Q: What does MACE-MPA-0 (machine-learned potential) give for orthorhombic Ta₃NbC₄ (Cmmm)?
A: The cell volume per atom is 11.3 Å^3/atom.

Q: What does GGA-PBE give for tetragonal MgHfO₃ (I4/mcm)?
A: The a-axis length is 5.579 Å, the c-axis length is 7.976 Å, the ρ_calc is 6.710 g/cc and the mean nearest-neighbor separation is 2.108 Å.

Q: What does r²SCAN give for cubic ZnSe (F4̄3m) (lattice fixed to that of ZnS)?
A: The mean nearest-neighbor separation is 2.334 Å and the mean Se-site bond distance (CN = 4) is 2.334 Å.

Q: What does SevenNet-0 (machine-learned potential) give for orthorhombic Zr₃AlN (Cmcm) (-1% biaxial strain parallel to (001))?
A: The elastic strain energy is 2.156 meV atom⁻¹ and the average in-plane stress (σxx + σyy)/2 (tensile > 0) is -1.976 GPa.

Q: What does GGA-PBE give for Cs2LiSbBr6 (Amm2) (+0.75% shear strain between [001] and [100])?
A: The elastic strain energy is 0.029 meV atom⁻¹ and the shearing stress (τ) is 0.036 GPa.

Task: estimate the r²SCAN result for rhombohedral TiHfCSi (R3m) (under 6 GPa).
Answer: cell volume per atom 13.8 Å^3/atom

Task: estimate the GGA-PBE result for SrRu2PbO6 (P4/mmm) (at 2 GPa).
Answer: density of states within about 0.2 eV of the Fermi energy 0.965 states/eV per atom

Task: estimate the GGA-PBE result for HfN (P63/mmc) (-2% biaxial strain in the (0001) plane).
Answer: frequency of the lowest Γ-point optical mode (negative values denote imaginary frequencies) 130.2 cm-1

Q: What does GGA-PBEsol give for ZrHf3O8 (C222)?
A: The a-axis length is 5.628 Å, the b-axis length is 10.51 Å, the c-axis length is 5.629 Å, the ρ_calc is 7.527 g/cc, the mean nearest-neighbor separation is 2.050 Å and the minimum distance from O to its nearest neighbors is 2.046 Å.

Task: estimate the GGA-PBE result for tetragonal MnCuCd₂ (P4/mmm).
Answer: ρ_calc 8.296 g/cc, mean nearest-neighbor separation 2.806 Å, a-axis length 3.076 Å, c-axis length 7.261 Å and mean Cd-site bond distance (CN = 12) 2.915 Å

Q: What does vdW-DF-cx give for monoclinic HfZrO₄ (P2₁/c)?
A: The enthalpy of formation is -3.66 eV/atom.

Task: estimate the PBE+D3 result for orthorhombic Mg₃ZnO₄ (Cmmm).
Answer: cell volume per atom 9.5 Å^3/atom

Task: estimate the HSE result for a nanosheet of CdCl₂.
Answer: ionization potential (IP) 8.85 eV

Task: estimate the GGA-PBE result for rhombohedral ScIn₃O₆ (R32) (R32 atomic arrangement with 50% mixed pairs).
Answer: cell volume per atom 13.0 Å^3/atom

Q: What does PET-OMat-S (machine-learned potential) give for cubic BaLaNi₂S₆ (Fm3̄m)?
A: The shear modulus (VRH average) is 18.10 GPa, the Young's modulus (Voigt–Reuss–Hill average) is 50.62 GPa, the C11 is 128.7 GPa, the C12 is 60.20 GPa, the C44 is 11.46 GPa and the Voigt-Reuss-Hill Poisson ratio ν_VRH is 0.398.

Q: What does GGA-PBE give for wurtzite AlN (P63mc) (+1% biaxial strain in the (10-10) plane, other dimensions held)?
A: The static k value is 8.9.
In the lab, unstrained AlN (wurtzite, P63mc) shows a static permittivity of 8.5 (approximate).